Relaxed structures from a DFT study of Bi on Ge's site at the 90° Shockley partial in Ge (Fd-3m)

They can include metastable forms and reference structures, such as a clean host or a free molecule. Learned potentials proposed many of the starting structures, and made any amorphous part.

The defect in the dipole's cell (BiGe575, charge +1), relaxed in r2SCAN:
576
Lattice="19.6782 -19.7375 0.0104 21.9969 19.7375 -0.0297 0 0 16.0607" pbc="T T T"
Ge 20.51 -16.855 0.016
Ge 22.79 -16.016 0.014
Ge 15.744 -13.562 0.015
Ge 22.697 -13.558 0.01
Ge 18.061 -12.733 0.014
Ge 24.975 -12.692 0.007
Ge 11.011 -10.286 0.017
Ge 18.025 -10.267 0.01
Ge 24.947 -10.251 0.004
Ge 20.346 -9.449 0.008
Ge 20.374 -6.987 0.008
Ge 27.267 -6.996 -0.004
Ge 15.732 -6.157 0.002
Ge 22.698 -6.165 0.004
Ge 29.575 -6.198 0.019
Ge 8.612 -6.137 0.01
Ge 29.609 -3.754 0.029
Ge 36.332 -3.807 -0.012
Ge 8.528 -3.661 -0.002
Ge 15.831 -3.688 0.003
Ge 22.799 -3.704 0.004
Ge 3.829 -2.874 0.021
Ge 18.203 -2.88 0.003
Ge 25.132 -2.883 -0.004
Ge 18.513 -0.427 0.01
Ge 1.131 0.416 0.032
Ge 20.845 0.416 -0.009
Ge 35.567 2.815 0.027
Ge 7.673 2.92 -0.005
Ge 21.131 2.868 0.006
Ge 14.353 3.021 0.016
Ge 23.472 3.704 0.012
Ge 37.859 3.71 0.006
Ge 16.655 3.765 0.003
Ge 30.661 6.098 0.015
Ge 16.718 6.201 0.006
Ge 23.602 6.165 -0.002
Ge 33.007 6.946 -0.004
Ge 19.023 7.006 -0.002
Ge 25.944 6.979 0.003
Ge 25.979 9.45 -0.003
Ge 12.158 9.457 -0.014
Ge 19.046 9.453 0.001
Ge 14.458 10.252 0.022
Ge 21.349 10.282 -0.007
Ge 28.307 10.28 0.02
Ge 21.316 12.738 -0.009
Ge 28.287 12.755 -0.001
Ge 16.724 13.498 -0.013
Ge 23.619 13.566 -0.011
Ge 23.525 16.026 -0.012
Ge 18.901 16.829 -0.013
Ge 3.496 -0.411 0.082
Ge 7.95 0.452 0.072
Ge 30.613 3.591 0.087
Ge 14.435 12.684 0.058
Ge 31.923 -3.009 0.165
Ge 13.921 0.643 0.275
Ge 32.491 -0.679 0.714
Ge 11.602 0.651 1.304
Ge 34.805 -0.644 1.735
Ge 11.039 3.003 1.841
Ge 12.198 -6.079 1.943
Ge 12.232 -3.574 1.875
Ge 24.331 0.404 1.938
Ge 8.716 7.068 1.937
Ge 17.066 -16.855 2.031
Ge 19.355 -16.012 2.028
Ge 19.241 -13.555 2.019
Ge 26.125 -13.525 1.999
Ge 14.512 -12.792 2.02
Ge 21.542 -12.729 2.015
Ge 14.505 -10.295 2.011
Ge 21.505 -10.272 2.012
Ge 28.376 -10.249 1.982
Ge 16.844 -9.461 2.02
Ge 30.69 -9.498 2.002
Ge 9.839 -9.431 2.026
Ge 23.807 -9.438 2.013
Ge 30.683 -7.08 2.01
Ge 16.875 -6.982 2.022
Ge 23.833 -6.988 2.011
Ge 9.844 -6.921 2.012
Ge 19.22 -6.17 2.018
Ge 26.143 -6.171 2.004
Ge 5.033 -3.681 2.036
Ge 19.324 -3.703 2.021
Ge 26.233 -3.718 2.006
Ge 35.229 -3.033 2.015
Ge 21.672 -2.877 2.009
Ge 28.546 -2.917 2.044
Ge 7.355 -2.822 2.043
Ge 14.676 -2.815 1.988
Ge 28.805 -0.455 1.961
Ge 21.959 -0.422 1.99
Ge 17.485 0.424 2.039
Ge 39.377 0.417 1.991
Ge 4.267 2.889 2.014
Ge 17.707 2.881 2.017
Ge 24.649 2.857 1.993
Ge 34.183 3.533 2.003
Ge 27.046 3.647 1.989
Ge 20.027 3.706 2.014
Ge 6.51 3.771 1.98
Ge 13.268 3.899 1.997
Ge 27.126 6.129 1.994
Ge 34.168 6.054 1.996
Ge 20.14 6.163 2.007
Ge 13.296 6.304 2.01
Ge 29.488 6.926 2.037
Ge 15.606 7.034 2.013
Ge 22.46 6.997 2.005
Ge 29.508 9.433 2.013
Ge 15.611 9.46 2.025
Ge 22.496 9.458 2.004
Ge 17.903 10.277 2.009
Ge 24.817 10.283 2.002
Ge 17.868 12.719 2.009
Ge 24.794 12.75 2
Ge 20.154 13.553 2.001
Ge 27.112 13.59 2.006
Ge 20.056 16.003 1.995
Ge 22.333 16.846 1.994
Ge 22.024 19.309 2.004
Ge 32.974 -6.295 2.107
Ge 15.172 -0.384 2.086
Ge 4.671 0.438 2.088
Ge 31.72 2.755 2.139
Ge 32.964 -3.875 2.171
Ge 7.084 -0.352 2.197
Ge 31.099 0.346 2.42
Ge 11.737 -0.355 3.607
Ge 35.768 0.348 3.832
Ge 11.129 -2.763 3.909
Ge 38.182 -0.441 3.939
Ge 27.659 0.378 3.937
Ge 9.885 3.856 3.861
Ge 9.871 6.278 3.921
Ge 20.524 -16.849 4.033
Ge 22.8 -16.007 4.033
Ge 15.734 -13.583 4.021
Ge 22.694 -13.557 4.023
Ge 18.054 -12.748 4.023
Ge 24.98 -12.726 4.017
Ge 11.008 -10.3 4.026
Ge 18.024 -10.282 4.021
Ge 24.94 -10.283 4.015
Ge 20.345 -9.459 4.019
Ge 27.232 -9.466 3.998
Ge 13.337 -9.426 4.008
Ge 20.376 -6.998 4.019
Ge 27.233 -7.04 4.009
Ge 13.351 -6.921 3.985
Ge 29.543 -6.312 4.013
Ge 22.696 -6.167 4.017
Ge 8.681 -6.051 4.03
Ge 15.714 -6.129 4.027
Ge 29.57 -3.907 4.027
Ge 36.341 -3.78 4.049
Ge 22.798 -3.711 4.013
Ge 15.786 -3.647 4.034
Ge 8.669 -3.529 4.023
Ge 3.799 -2.882 4.031
Ge 18.181 -2.864 4.029
Ge 25.12 -2.887 4.008
Ge 3.478 -0.419 4.038
Ge 25.344 -0.43 3.983
Ge 1.153 0.426 4.013
Ge 20.867 0.415 4.033
Ge 28.16 2.809 4.033
Ge 35.499 2.82 3.981
Ge 14.285 2.909 3.981
Ge 21.157 2.87 4.013
Ge 7.62 3.019 4.014
Ge 16.596 3.713 4.018
Ge 23.506 3.699 4.001
Ge 37.82 3.686 3.991
Ge 16.694 6.165 4.02
Ge 23.617 6.166 4.004
Ge 33 6.927 4.01
Ge 19.003 6.984 4.012
Ge 25.962 6.982 3.998
Ge 12.158 7.071 4.015
Ge 19.034 9.434 4.012
Ge 12.152 9.489 4.022
Ge 26 9.463 4.002
Ge 14.467 10.237 4.042
Ge 21.336 10.271 4.011
Ge 28.338 10.3 4.011
Ge 21.306 12.727 4.009
Ge 28.337 12.798 4.004
Ge 16.722 13.516 4.028
Ge 23.607 13.555 4.005
Ge 23.504 16.012 4
Ge 18.905 16.844 4.001
Ge 18.494 -0.411 4.086
Ge 14.03 0.447 4.063
Ge 30.646 6.082 4.077
Ge 14.454 12.656 4.079
Ge 31.801 -3.014 4.183
Ge 30.604 3.576 4.153
Ge 8.049 0.631 4.3
Ge 31.236 -0.662 4.72
Ge 10.357 0.642 5.342
Ge 28.915 -0.652 5.744
Ge 39.357 0.409 5.943
Ge 10.918 2.984 5.871
Ge 17.032 -16.865 6.03
Ge 19.331 -16.026 6.035
Ge 19.229 -13.566 6.034
Ge 26.123 -13.509 6.039
Ge 14.559 -12.739 6.026
Ge 21.532 -12.74 6.033
Ge 14.53 -10.26 6.013
Ge 21.493 -10.284 6.03
Ge 28.384 -10.259 6.001
Ge 23.797 -9.458 6.022
Ge 30.684 -9.464 6.037
Ge 9.837 -9.438 6.033
Ge 16.863 -9.445 6.025
Ge 16.891 -6.976 6.022
Ge 23.815 -7.011 6.025
Ge 30.679 -7.044 6.045
Ge 9.843 -6.932 6.032
Ge 19.232 -6.167 6.024
Ge 26.12 -6.207 6.017
Ge 12.192 -6.088 6.009
Ge 26.178 -3.772 6.019
Ge 5.015 -3.703 6.026
Ge 19.339 -3.706 6.023
Ge 12.219 -3.585 5.984
Ge 28.482 -3.029 6.007
Ge 21.686 -2.876 6.022
Ge 35.173 -2.927 6.03
Ge 7.317 -2.818 6.019
Ge 34.897 -0.458 5.953
Ge 21.977 -0.424 6.032
Ge 24.311 0.42 6.011
Ge 4.274 2.902 6.03
Ge 17.694 2.873 6.026
Ge 24.625 2.873 6.018
Ge 13.228 3.744 5.998
Ge 20.024 3.698 6.013
Ge 26.998 3.688 6.012
Ge 34.322 3.666 6.021
Ge 6.522 3.795 6.044
Ge 34.238 6.142 6.009
Ge 13.264 6.189 6.007
Ge 20.137 6.159 6.018
Ge 27.107 6.157 6.017
Ge 8.732 7.047 5.956
Ge 15.571 6.988 6.03
Ge 22.461 6.985 6.011
Ge 29.46 6.969 6.044
Ge 15.593 9.427 6.048
Ge 22.496 9.447 6.014
Ge 29.497 9.459 6.025
Ge 17.894 10.245 6.021
Ge 24.817 10.269 6.01
Ge 17.871 12.686 6.019
Ge 24.789 12.736 6.008
Ge 20.149 13.554 6.015
Ge 27.104 13.57 6.007
Ge 20.061 16.012 6.012
Ge 22.341 16.852 6.009
Ge 22.043 19.318 5.983
Ge 32.98 -6.277 6.088
Ge 32.959 -3.858 6.138
Ge 14.631 -2.813 6.067
Ge 6.804 -0.381 6.13
Ge 4.502 0.435 6.069
Ge 17.313 0.429 6.094
Ge 31.998 2.796 6.12
Ge 14.888 -0.346 6.202
Ge 32.615 0.381 6.428
Ge 10.227 -0.387 7.62
Ge 27.938 0.333 7.842
Ge 10.851 -2.799 7.915
Ge 36.047 0.375 7.924
Ge 9.888 3.844 7.912
Ge 20.51 -16.855 8.046
Ge 22.789 -16.015 8.045
Ge 15.744 -13.561 8.039
Ge 22.697 -13.558 8.04
Ge 18.061 -12.733 8.043
Ge 24.975 -12.692 8.037
Ge 11.011 -10.287 8.042
Ge 18.025 -10.266 8.039
Ge 24.947 -10.251 8.033
Ge 13.349 -9.449 8.022
Ge 20.346 -9.449 8.037
Ge 27.249 -9.435 8.008
Ge 13.378 -6.961 8
Ge 20.374 -6.987 8.038
Ge 27.267 -6.996 8.024
Ge 15.732 -6.157 8.032
Ge 22.698 -6.165 8.034
Ge 29.575 -6.198 8.047
Ge 8.612 -6.136 8.037
Ge 36.327 -3.8 8.012
Ge 8.528 -3.661 8.027
Ge 15.831 -3.688 8.032
Ge 22.8 -3.704 8.034
Ge 18.203 -2.879 8.031
Ge 25.132 -2.883 8.025
Ge 18.512 -0.427 8.038
Ge 25.51 -0.439 7.954
Ge 38.35 -0.439 7.986
Ge 20.845 0.416 8.015
Ge 28.201 2.8 7.972
Ge 35.556 2.817 8.015
Ge 7.673 2.92 8.026
Ge 21.131 2.868 8.025
Ge 14.353 3.021 8.046
Ge 30.613 3.593 8.027
Ge 23.472 3.705 8.013
Ge 37.849 3.711 8.02
Ge 16.655 3.765 8.032
Ge 30.658 6.098 8.031
Ge 16.718 6.201 8.036
Ge 23.601 6.166 8.025
Ge 9.864 6.265 7.966
Ge 33.005 6.945 8.01
Ge 12.162 7.038 8.009
Ge 19.023 7.006 8.028
Ge 25.943 6.981 8.022
Ge 12.158 9.458 8.017
Ge 19.046 9.453 8.032
Ge 25.978 9.451 8.024
Ge 21.349 10.282 8.022
Ge 28.307 10.281 8.025
Ge 21.316 12.738 8.021
Ge 28.287 12.755 8.02
Ge 16.721 13.503 8.016
Ge 23.619 13.566 8.018
Ge 23.525 16.026 8.018
Ge 18.898 16.831 8.016
Ge 29.61 -3.754 8.054
Ge 3.829 -2.874 8.05
Ge 3.496 -0.411 8.113
Ge 1.131 0.416 8.063
Ge 7.95 0.453 8.103
Ge 14.458 10.253 8.055
Ge 14.434 12.685 8.089
Ge 31.925 -3.01 8.179
Ge 13.921 0.644 8.304
Ge 32.495 -0.674 8.697
Ge 11.602 0.652 9.334
Ge 34.799 -0.638 9.751
Ge 12.233 -3.571 9.904
Ge 11.041 3.004 9.871
Ge 19.239 -13.556 10.048
Ge 26.125 -13.525 10.029
Ge 14.518 -12.789 10.047
Ge 21.541 -12.73 10.045
Ge 14.507 -10.291 10.039
Ge 21.504 -10.273 10.042
Ge 28.377 -10.248 10.013
Ge 16.846 -9.46 10.049
Ge 30.69 -9.495 10.033
Ge 9.842 -9.423 10.049
Ge 23.807 -9.44 10.043
Ge 30.683 -7.077 10.04
Ge 23.832 -6.989 10.041
Ge 9.845 -6.914 10.04
Ge 19.22 -6.17 10.047
Ge 26.143 -6.174 10.033
Ge 12.2 -6.075 9.972
Ge 19.321 -3.703 10.05
Ge 26.231 -3.721 10.035
Ge 35.227 -3.026 10.042
Ge 21.669 -2.88 10.038
Ge 14.677 -2.813 10.017
Ge 28.801 -0.46 9.979
Ge 21.951 -0.425 10.017
Ge 24.322 0.399 9.959
Ge 39.373 0.418 10.018
Ge 31.81 2.68 9.99
Ge 4.266 2.889 10.045
Ge 17.71 2.881 10.045
Ge 24.611 2.855 10.008
Ge 34.23 3.54 10.012
Ge 20.031 3.706 10.039
Ge 26.993 3.658 9.965
Ge 6.51 3.771 10.011
Ge 13.269 3.9 10.028
Ge 27.114 6.14 10.024
Ge 34.171 6.064 10.01
Ge 20.14 6.162 10.036
Ge 13.297 6.304 10.041
Ge 15.606 7.034 10.044
Ge 22.459 6.996 10.032
Ge 29.469 6.967 10.023
Ge 8.716 7.069 9.968
Ge 22.497 9.458 10.033
Ge 29.5 9.465 10.029
Ge 17.903 10.278 10.039
Ge 24.817 10.284 10.029
Ge 17.867 12.721 10.037
Ge 24.795 12.751 10.03
Ge 20.153 13.553 10.031
Ge 27.114 13.587 10.031
Ge 20.055 16.003 10.022
Ge 22.332 16.847 10.023
Ge 22.021 19.309 10.033
Ge 17.057 -16.855 10.051
Ge 19.348 -16.013 10.055
Ge 16.875 -6.98 10.051
Ge 32.971 -6.285 10.136
Ge 5.034 -3.682 10.064
Ge 28.548 -2.923 10.071
Ge 7.356 -2.822 10.073
Ge 15.173 -0.382 10.115
Ge 4.67 0.437 10.119
Ge 17.487 0.424 10.068
Ge 15.611 9.461 10.057
Ge 32.96 -3.862 10.196
Ge 7.085 -0.352 10.227
Ge 31.11 0.312 10.431
Ge 11.738 -0.353 11.637
Ge 11.13 -2.761 11.94
Ge 35.765 0.338 11.859
Ge 9.886 3.856 11.892
Ge 24.98 -12.726 12.047
Ge 24.94 -10.283 12.046
Ge 20.344 -9.463 12.05
Ge 27.232 -9.465 12.028
Ge 13.352 -9.408 12.039
Ge 20.371 -7.003 12.049
Ge 27.234 -7.038 12.04
Ge 13.357 -6.908 12.015
Ge 29.545 -6.308 12.044
Ge 22.69 -6.176 12.047
Ge 22.784 -3.723 12.043
Ge 25.104 -2.91 12.038
Ge 25.301 -0.46 12.012
Ge 38.183 -0.443 11.967
Ge 27.618 0.306 11.961
Ge 1.151 0.425 12.042
Ge 35.508 2.809 12.009
Ge 14.289 2.91 12.012
Ge 21.151 2.87 12.043
Ge 7.621 3.019 12.045
Ge 16.601 3.712 12.048
Ge 23.497 3.701 12.031
Ge 37.825 3.685 12.02
Ge 23.611 6.168 12.034
Ge 9.872 6.279 11.952
Ge 19.005 6.983 12.042
Ge 25.954 6.989 12.029
Ge 33.047 6.97 12.036
Ge 12.159 7.073 12.045
Ge 19.036 9.434 12.041
Ge 25.998 9.469 12.032
Ge 21.338 10.27 12.042
Ge 28.335 10.307 12.041
Ge 21.306 12.727 12.039
Ge 28.336 12.803 12.034
Ge 23.608 13.555 12.035
Ge 23.504 16.012 12.03
Ge 18.906 16.843 12.03
Ge 20.519 -16.85 12.062
Ge 22.795 -16.007 12.062
Ge 15.733 -13.583 12.05
Ge 22.693 -13.557 12.054
Ge 18.054 -12.75 12.054
Ge 11.023 -10.264 12.056
Ge 18.022 -10.283 12.051
Ge 15.719 -6.123 12.057
Ge 8.682 -6.049 12.06
Ge 29.572 -3.901 12.059
Ge 36.342 -3.78 12.074
Ge 15.788 -3.643 12.064
Ge 8.67 -3.528 12.053
Ge 3.8 -2.884 12.061
Ge 18.181 -2.862 12.059
Ge 3.477 -0.421 12.068
Ge 18.494 -0.41 12.116
Ge 14.031 0.448 12.094
Ge 20.865 0.415 12.063
Ge 27.902 2.742 12.051
Ge 16.695 6.165 12.05
Ge 30.652 6.307 12.096
Ge 12.152 9.491 12.052
Ge 14.466 10.242 12.072
Ge 14.451 12.663 12.108
Ge 16.721 13.517 12.055
Ge 31.802 -3.004 12.218
Bi 30.582 3.562 12.223
Ge 8.049 0.631 12.331
Ge 31.232 -0.647 12.762
Ge 10.358 0.642 13.372
Ge 28.909 -0.648 13.787
Ge 10.919 2.984 13.9
Ge 14.532 -10.256 14.045
Ge 28.385 -10.258 14.031
Ge 26.121 -6.208 14.049
Ge 12.194 -6.084 14.04
Ge 12.22 -3.582 14.015
Ge 28.484 -3.029 14.041
Ge 34.922 -0.476 13.99
Ge 24.303 0.414 14.048
Ge 39.354 0.407 13.975
Ge 13.229 3.744 14.028
Ge 20.027 3.698 14.05
Ge 13.265 6.189 14.037
Ge 20.137 6.159 14.05
Ge 27.098 6.166 14.046
Ge 8.732 7.048 13.986
Ge 22.461 6.985 14.046
Ge 22.496 9.447 14.046
Ge 24.817 10.269 14.044
Ge 17.871 12.686 14.048
Ge 24.789 12.736 14.04
Ge 20.149 13.553 14.045
Ge 27.105 13.567 14.042
Ge 20.062 16.011 14.042
Ge 22.342 16.851 14.039
Ge 22.042 19.318 14.013
Ge 17.028 -16.867 14.065
Ge 19.329 -16.027 14.067
Ge 19.228 -13.567 14.066
Ge 26.123 -13.509 14.069
Ge 14.566 -12.735 14.058
Ge 21.532 -12.741 14.063
Ge 21.493 -10.285 14.061
Ge 23.796 -9.459 14.053
Ge 30.684 -9.462 14.068
Ge 9.84 -9.431 14.07
Ge 16.865 -9.444 14.057
Ge 16.891 -6.975 14.053
Ge 23.814 -7.012 14.056
Ge 30.68 -7.042 14.077
Ge 9.845 -6.926 14.065
Ge 32.979 -6.27 14.12
Ge 19.232 -6.168 14.055
Ge 26.178 -3.772 14.052
Ge 5.016 -3.705 14.058
Ge 19.336 -3.707 14.055
Ge 21.682 -2.879 14.053
Ge 35.183 -2.939 14.064
Ge 7.317 -2.819 14.05
Ge 14.632 -2.812 14.098
Ge 21.97 -0.427 14.066
Ge 4.501 0.435 14.099
Ge 17.315 0.429 14.126
Ge 4.272 2.902 14.059
Ge 17.697 2.873 14.059
Ge 24.588 2.871 14.064
Ge 26.95 3.695 14.09
Ge 34.391 3.679 14.073
Ge 6.521 3.795 14.073
Ge 34.24 6.155 14.053
Ge 15.572 6.989 14.059
Ge 29.445 7.006 14.114
Ge 15.594 9.428 14.076
Ge 29.491 9.489 14.07
Ge 17.895 10.244 14.05
Ge 32.959 -3.847 14.177
Ge 6.803 -0.381 14.16
Ge 14.889 -0.344 14.233
Ge 32.137 2.734 14.374
Ge 32.644 0.316 14.5
Ge 10.227 -0.387 15.65
Ge 10.851 -2.799 15.947
Ge 27.934 0.333 15.885
Ge 9.888 3.844 15.941
Ge 27.249 -9.435 16.039
Ge 13.378 -6.961 16.031
Ge 25.507 -0.439 15.99
Ge 38.354 -0.441 16.022
Ge 36.051 0.372 15.967
Ge 28.2 2.798 16.019
Ge 9.864 6.265 15.996
Ge 12.162 7.037 16.039
Ge 13.349 -9.449 16.055
